First-principles data

## K2PdC2 (P-3m1)
r²SCAN+rVV10 results
shear elastic modulus: 17 GPa
Young's modulus: 44 GPa

## Cu₃LuPt₂ (P6/mmm, no. 191)
r²SCAN+rVV10 results
shear elastic modulus: 66 GPa
Young's modulus: 175 GPa

## ordered In₀.₅GaAl₀.₅O₃ (Pna2₁, no. 33)
r²SCAN results
shear elastic modulus: 73.4 GPa
Young's modulus: 194 GPa

## V2Co21B6 (Fm-3m)
r²SCAN results
shear elastic modulus: 108 GPa
Young's modulus: 281 GPa

## CuTaO3 (C2/m)
PBEsol results
shear elastic modulus: 28 GPa
Young's modulus: 71 GPa

## palladium ditelluride (PdTe₂) (P3̄m1, no. 164)
r²SCAN+rVV10 results
shear elastic modulus: 27 GPa
Young's modulus: 71 GPa

## CaHf₄N₆ (C2/m, no. 12)
r²SCAN results
shear elastic modulus: 95 GPa
Young's modulus: 238 GPa

## PbPd₁₆Si₁₅ (Cm, no. 8)
r²SCAN results
shear elastic modulus: 55 GPa
Young's modulus: 147 GPa

## Pd3Au5 (P-4m2)
r²SCAN results
shear elastic modulus: 38 GPa
Young's modulus: 106 GPa

## AgCdInSe₃ (I4̄2d, no. 122)
r²SCAN+rVV10 results
shear elastic modulus: 13 GPa
Young's modulus: 36 GPa

## Fe₃₁Pd₃₂Si (I4/mmm, no. 139)
r²SCAN results
shear elastic modulus: 71 GPa
Young's modulus: 189 GPa

## La2C2S (C2/c)
r²SCAN results
shear elastic modulus: 42 GPa
Young's modulus: 107 GPa

## CrLa₂MgO₆ (P1̄, no. 2)
r²SCAN results
shear elastic modulus: 73 GPa
Young's modulus: 191 GPa

## La5SbTe4 (I4/mmm)
r²SCAN+rVV10 results
shear elastic modulus: 28 GPa
Young's modulus: 72 GPa

## Ag₅Mg₂Sn (P4/mmm, no. 123)
r²SCAN results
shear elastic modulus: 23 GPa
Young's modulus: 62 GPa

## nickel chromite (NiCr₂O₄) (Imma, no. 74)
r²SCAN+U results
shear elastic modulus: 65 GPa
Young's modulus: 175 GPa

## indium sulfide (In₂S₃) (R3̄c, no. 167)
r²SCAN results
shear elastic modulus: 28 GPa
Young's modulus: 75 GPa

## Hf₅O₃₆Sr₂₄Zr (P3̄, no. 147)
r²SCAN results
shear elastic modulus: 52 GPa
Young's modulus: 131 GPa

## BiGaS₃ (P2₁/c, no. 14)
r²SCAN+rVV10 results
shear elastic modulus: 10 GPa
Young's modulus: 28 GPa

## AlSi₂Yb₂ (P4/mbm, no. 127)
r²SCAN results
shear elastic modulus: 64 GPa
Young's modulus: 150 GPa

## strontium zinc tantalate (Sr₃ZnTa₂O₉) (P3̄m1, no. 164)
r²SCAN results
shear elastic modulus: 71 GPa
Young's modulus: 187 GPa

## Al₃Hf₂ (Fdd2, no. 43)
r²SCAN results
shear elastic modulus: 76 GPa
Young's modulus: 188 GPa

## BeBr₅Y₄ (C2/m, no. 12)
r²SCAN results
shear elastic modulus: 19 GPa
Young's modulus: 45 GPa

## AgIn₂PSe₂ (I4̄m2, no. 119)
r²SCAN+rVV10 results
shear elastic modulus: 17 GPa
Young's modulus: 46 GPa